Simulation summary

We ran PET-OMAD-S (machine-learned potential) on TaNb₂P₃ (space group Fdd2, no. 43) and found that its heat of formation is -1.08 eV per atom.